Calculated properties

[r2SCAN+rVV10] a free-standing (001) film of 6 cation layers cut from polar orthorhombic (Pca21) HfO2, polar axis c, at +3% biaxial strain, bare, faces named by its polarization as cut (remark: not checked against measurements; the film left that phase as it relaxed, and what it became depends on the search): excess stress per face along the cell's 5.17 Å edge (positive if tensile) = -8.14 N/m, excess stress per face perpendicular to the cell's 5.17 Å edge (positive if tensile) = -3.88 N/m, magnitude of the shear excess stress per face along the cell's 5.17 Å edge = 0.01 N/m